Calculated properties

1. NaSr2Pb2B3N6 (space group #69): PET-OMAD-S (machine-learned potential) K_0 76 GPa
2. GeCr2VSe4S2 (space group #1): MACE-MPA-0 (machine-learned potential) K_0 62 GPa
3. ordered Mg0.5Cd0.5S0.5Se0.5 (space group #26): GGA-PBEsol K_0 55 GPa
4. AgPbI3 (space group #36): PET-OMAD-S+D3(BJ) (machine-learned potential) K_0 18 GPa
5. TaCoNiSi3 (space group #160): GGA-PBEsol K_0 189 GPa
6. Mn2Bi3 (space group #167): MACE-MPA-0 (machine-learned potential) K_0 51 GPa
7. BaMgS2O8 (space group #148): GGA-PBEsol K_0 56 GPa
8. KRb3CdP2 (space group #160): PET-OMat-S (machine-learned potential) K_0 14 GPa